* Si(100)-(2×1) with H-Si-Si-H surface dimers (one H per dimer atom), reaction Si-H* + Hacac → Si-acac* + H2 (Hacac = acetylacetone (enol)), 1.18 nm² supercell, gas pressure 10 Pa: transition-state theory on ωB97M-V//r²SCAN+rVV10 (remark: r2SCAN+rVV10 missed its lab check on sticking probabilities; a higher saddle may lie on the way) Arrhenius activation energy for reaction from the adsorbed state (250 °C) 1.51 eV, log10 of the rate constant from the adsorbed state in s⁻¹ at 250 °C -2.2, log10 of the back-reaction rate constant in s⁻¹ at 250 °C -4.6, decadic logarithm of the reaction probability per incident molecule at 250 °C -15.0
* amorphous SiO2 with 4.1 OH/nm², reaction O-H* + HfCp(NMe2)3 → O-Hf(C5H5)(NMe2)2* + HNMe2 (HfCp(NMe2)3 = (cyclopentadienyl)tris(dimethylamido)hafnium) at a full inhibitor layer of (dimethylamino)trimethylsilane (bound by SiMe3(NMe2) + H* → SiC3H9* + C2H7N; 2.8 per nm²), 1.45 nm² supercell, gas pressure 10 Pa: transition-state theory on ωB97M-V//r²SCAN+rVV10 (remark: not checked against measurements; from a constrained structure, not a true saddle; one patch of a glass that a learned potential made; the slab has a lower form; with estimated vibrations) Arrhenius activation energy for reaction from the adsorbed state (250 °C) 1.96 eV, log10 of the rate constant from the adsorbed state in s⁻¹ at 250 °C -8.7, decadic logarithm of the reaction probability per incident molecule at 250 °C -21.5